Computed values

A neutral Ta vacancy in TaWN2 (Pmm2) (32-atom cell) was studied in DFT-r2SCAN, where its density of electronic states g(E) within roughly 0.4 eV on either side of the Fermi level equals 0.257 states/eV per atom.

HfTa2C3 (P2/m) was studied in DFT-PBE, where its density of electronic states g(E) within roughly 0.4 eV on either side of the Fermi level equals 0.282 states/eV per atom.

A neutral sulfur vacancy defect (site 1 of 4) in orthorhombic Mo2NbS8W (Pmm2) (24-atom host supercell) was studied in DFT-PBEsol, where its density of electronic states g(E) within roughly 0.4 eV on either side of the Fermi level equals 0.321 states/eV per atom.

Within DFT-PBEsol, SnSi4C3Ge2 (Cm) is found to have a density of electronic states g(E) within roughly 0.4 eV on either side of the Fermi level of 0.167 states/eV per atom.

Within GFN1-xTB (tight binding), arsenic on the germanium site in trigonal CGeSi4 (P3m1) (substituted fraction x = 1/4) is found to have a density of electronic states g(E) within roughly 0.4 eV on either side of the Fermi level of 0.182 states/eV per atom.

Ti2Nb2CoRu3 (Fmmm) was studied in DFT-PBEsol, where its density of electronic states g(E) within roughly 0.4 eV on either side of the Fermi level equals 0.760 states/eV per atom, its electron spin polarization in an energy window around E_F equals 13.47 %, its highest spin moment of any atom equals 1.383 Bohr magnetons and its alloy formation enthalpy from the P4/mmm parent compounds TiNbRu2 and TiNbCo2 equals -0.586 meV/atom.

Within DFT-PBE, rhombohedral C2MoSi (R3m) is found to have a density of electronic states g(E) within roughly 0.4 eV on either side of the Fermi level of 0.494 states/eV per atom.

Within r²SCAN+rVV10, orthorhombic CdO6Sn5 (Pmm2) is found to have a density of electronic states g(E) within roughly 0.4 eV on either side of the Fermi level of 0.114 states/eV per atom.

Bismuth on the tellurium site (site 3 of 3) in trigonal MoSTaTe3 (P3m1) (8.33% Bi doping) was studied in rev-vdW-DF2 (remark: doubtful: the average over energy may be far from the value at the Fermi level itself, and can even change the other way), where its density of electronic states g(E) within roughly 0.4 eV on either side of the Fermi level equals 0.542 states/eV per atom.

rhombohedral AuMg (R-3m) was studied in DFT-PBEsol, where its density of electronic states g(E) within roughly 0.4 eV on either side of the Fermi level equals 0.278 states/eV per atom, its free-carrier plasma energy averaged over all directions equals 8.856 eV, its ω_p (basal plane) equals 8.862 eV, its c-axis Drude plasma frequency equals 8.845 eV, its direction-averaged ρλ equals 8.658 10⁻¹⁶ Ω m² and its ab-plane ρ × λ equals 8.629 10⁻¹⁶ Ω m².

Arsenic on the antimony site (4-fold site) in Ir3Ge7-type Mo3Sb7 (3.57% As doping) was studied in DFT (LDA) (remark: doubtful), where its density of electronic states g(E) within roughly 0.4 eV on either side of the Fermi level equals 0.713 states/eV per atom.

A neutral Ge-on-Si antisite (next to 1 C) in Si3CGe2 (P3m1) (24-atom cell) was studied in GFN1-xTB (tight binding), where its density of electronic states g(E) within roughly 0.4 eV on either side of the Fermi level equals 0.110 states/eV per atom.

Within DFT-r2SCAN, a neutral zirconium vacancy defect (3-fold site) in hexagonal MoN2Zr (P-6) (36-atom host supercell) is found to have a density of electronic states g(E) within roughly 0.4 eV on either side of the Fermi level of 0.217 states/eV per atom.

Si5C (Imm2) was studied in PBE+D3(BJ), where its density of electronic states g(E) within roughly 0.4 eV on either side of the Fermi level equals 0.063 states/eV per atom.

rhombohedral CaGeSi (R3m) was studied in DFT-r2SCAN, where its density of electronic states g(E) within roughly 0.4 eV on either side of the Fermi level equals 0.218 states/eV per atom.

Cr substituting for Nb in SnNbS4 (P3m1) (1 in 4) was studied in DFT (LDA), where its density of electronic states g(E) within roughly 0.4 eV on either side of the Fermi level equals 0.277 states/eV per atom, its electron spin polarization in an energy window around E_F equals -0.47 %, its total magnetization of the cell equals 2.734 Bohr magnetons and its highest spin moment of any atom equals 2.453 Bohr magnetons.

Ni substituting for Ag (site 2 of 3) in Ag3Cu3Sn2 (Pm) (16.7% Ni) was studied in DFT-r2SCAN, where its density of electronic states g(E) within roughly 0.4 eV on either side of the Fermi level equals 0.276 states/eV per atom.

Within DFT-PBE, monoclinic As3Be2Ge2P (Pm) is found to have a density of electronic states g(E) within roughly 0.4 eV on either side of the Fermi level of 0.058 states/eV per atom and an alloy formation enthalpy from the R3m parent compounds BeGeAs2 and BeGeP2 of 0.350 meV/atom.

Within DFT-PBEsol, oxygen on the nitrogen site in Li3N-type NNa3 (8.33% O doping) is found to have a density of electronic states g(E) within roughly 0.4 eV on either side of the Fermi level of 0.091 states/eV per atom.

Within DFT (LDA), monoclinic Hf3Si8Ti4Zr (Pm) is found to have a density of electronic states g(E) within roughly 0.4 eV on either side of the Fermi level of 0.366 states/eV per atom.

Within DFT-PBE, carbon on the nitrogen site (site 2 of 2) in δ-MoN (P63mc) (substituted fraction x = 1/16) is found to have a density of electronic states g(E) within roughly 0.4 eV on either side of the Fermi level of 0.434 states/eV per atom.

Within DFT-PBEsol, triclinic CN2Nb2Ta4 (P1) is found to have a density of electronic states g(E) within roughly 0.4 eV on either side of the Fermi level of 0.324 states/eV per atom and an alloy formation enthalpy from the Cm parent compounds Ta4Nb2N3 and Ta4Nb2C3 of -27.61 meV/atom.

A neutral silver vacancy defect (site 4 of 4) in orthorhombic Ag6SbSn (Pmm2) (32-atom host supercell) was studied in AM05, where its density of electronic states g(E) within roughly 0.4 eV on either side of the Fermi level equals 0.284 states/eV per atom.

A neutral carbon vacancy defect (next to 3 Al and 3 Hf) in rhombohedral Al4C5Hf2 (R-3m) (33-atom host supercell) was studied in DFT-PBE, where its density of electronic states g(E) within roughly 0.4 eV on either side of the Fermi level equals 0.136 states/eV per atom.